h-boron nitride (P6$_3$/mmc), carbon at the boron position paired with a vacancy on the nitrogen sublattice, at the measured lattice, charge -1, spin 1/2, about C1 symmetry, nucleus: B with 3 N at 1.46 to 1.56 Å, 3.03 Å from the atom with the most spin / r2SCAN on HSE06 geometries (remark: this charge is never the stable one) / C$_Q$(¹¹B): 3.19 MHz / atomic spin population (Voronoi partitioning): 0.020 electrons